* FeMn3 in #47, (013) facet: DFT-r2SCAN surface energy 1.9 J/m²
* VZn2O4 in #91, (110) facet: DFT-r2SCAN surface energy 1.0 J/m²
* GdNi2B2 in C2/c, (021) surface: DFT-r2SCAN surface energy 1.9 J/m²
* ordered MgTe0.75Se0.25 in #31, (100) facet: DFT-r2SCAN surface energy 0.4 J/m²
* BeCs2O2 in #14, (11-1) facet: DFT-r2SCAN surface energy 0.3 J/m²
* CuCaSb in #194, (10-13) facet: r²SCAN+rVV10 surface energy 1.0 J/m²
* MnMg2F6 in #162, (10-11) facet: r²SCAN+U surface energy 0.7 J/m²
* Pd2Se3 in #166, (0001) facet: r²SCAN+rVV10 surface energy 0.3 J/m²
* Au5Cu2 in #15, (201) facet: DFT-r2SCAN surface energy 1.0 J/m²
* B2 BeTi, (111) facet: DFT-PBEsol surface energy 2.8 J/m²
* β-tellurium monoiodide in #12, (20-1) facet: r²SCAN+rVV10 surface energy 0.1 J/m²
* CrNbGe in #189, (10-11) facet: DFT-r2SCAN surface energy 2.1 J/m²
* Al2Zn3Te6 in #146, (10-10) facet: DFT-r2SCAN (remark: may be polar) surface energy 0.4 J/m²
* lithium telluride (Li2Te) in #194, (10-11) facet: DFT-r2SCAN surface energy 0.1 J/m²
* La3SiN in #62, (001) facet: DFT-r2SCAN (remark: perhaps lowered by a distortion) surface energy 0.7 J/m²
* Co2Gd3Ge4 in #12, (100) facet: DFT-r2SCAN surface energy 1.2 J/m²
* RuY2 in #140, (110) facet: DFT-r2SCAN surface energy 1.1 J/m²
* Pt2YSi in #62, (110) facet: DFT-r2SCAN surface energy 1.5 J/m²
* corderoite (Hg3S2Cl2), (310) facet: r²SCAN+rVV10 surface energy 0.4 J/m²
* V4Cu3AgO12 in #204, (211) facet: DFT-r2SCAN surface energy 0.8 J/m²
* Li2NiGe2 in I41/amd, (103) surface, no spin: DFT-r2SCAN surface energy 0.8 J/m²
* mercury(II) molybdate (HgMoO4) in #88, (112) facet: DFT-r2SCAN surface energy 0.4 J/m²
* CaAuSb in P63/mmc, (11-24) surface: r²SCAN+rVV10 surface energy 0.8 J/m²
* Zr2GaN in P63/mmc, (20-21) surface: DFT-r2SCAN surface energy 1.7 J/m²